Simulation summary

With r²SCAN+rVV10, we obtain for orthorhombic cesium dibromochloride [Pmma] a top vibrational frequency ν_max at q = 0 (no LO–TO correction) of 250 cm⁻¹.